Computed values

| Compound | Space group | System | Theory | Mean shift of ¹⁹F [ppm] |
|---|---|---|---|---|
| BaXeF8 | P422, #89 | element: F | an NMR calculation (GIPAW in r²SCAN-L, calibrated on measured shifts) | 163 |
| Ba3Rh2F12 | Pn-3m | element: F | an NMR calculation (GIPAW in r²SCAN-L, calibrated on measured shifts) | -362 |